Q: What does HSE06 give for oxygen vacancy near the a-SiO2/a-InGaZnO4 interface (model 2) (5.4 Å into the amorphous SiO2 from interface 1, total charge 0, reaction: Si-Si + H2 → Si-H + H-Si) (remark: one path at one site in one model; may include a change elsewhere in the stack; not checked against measurements)?
A: The forward barrier height is 2.18 eV, the reverse barrier is 2.64 eV and the reaction energy, ΔE is -0.46 eV.

Q: What does HSE06 give for a Si dangling bond (backed by three C) near the interface of Al2O3 on 4H-SiC(0001) (0.8 Å into the 4H-SiC from interface 1, the Si face, (0001), of 4H-SiC against Al2O3, total charge 0, reaction: Si• + H2O → Si-OH + H) (remark: one path at one site in one model; an end point may not be fully relaxed; more than one step, with one saddle converged; not checked against measurements)?
A: The forward barrier height is 0.27 eV.

Task: estimate the RPBE result for a dangling bond of Si3≡Si• type near the Si(001)/HfSiO4 interface (0.5 Å into the Si from interface 2, the lower (001) face of Si against HfSiO4, total charge 0, reaction: Si• + H2 → Si-H + H) (remark: one path at one site in one model; the released atom ends up bonded, not free; an end point may not be fully relaxed; more than one step, with one saddle converged; the same calculation in HSE06 missed its lab check).
Answer: forward barrier height 1.11 eV

Task: estimate the r²SCAN result for a Si dangling bond (backed by three Si, a model of the Pb1 centre) near the interface of Si4O5N2 on Si(001) (1.0 Å into the Si from interface 2, total charge +1, reaction: Si-H + H on an anion → bare Si + H2) (remark: one path at one site in one model; the H2 is bound to the site; the same calculation in HSE06 missed its lab check).
Answer: forward barrier height 0.48 eV, reverse barrier 0.12 eV and reaction energy, ΔE 0.36 eV